Mg2PCl in P3m1, (11-20) surface plane, d_slab = 7.9 Å | DFT-PBE | VBM depth below vacuum 5.0 eV
InGaAlAs3 in P3m1, (11-20) surface plane, d_slab = 4.1 Å | DFT-PBEsol | VBM depth below vacuum 5.4 eV
3R-MoSe2 in R3m, sheet, 1 layer | HSE06@PBE | VBM depth below vacuum 5.4 eV
3C-AlN, (110) surface plane, d_slab = 10.9 Å | PBE0@PBE | VBM depth below vacuum 6.9 eV; vs experiment: AlN (P63mc): ionisation energy 9.5 eV (air-exposed epitaxial film, unchanged after sputter and anneal, synchrotron ARUPS)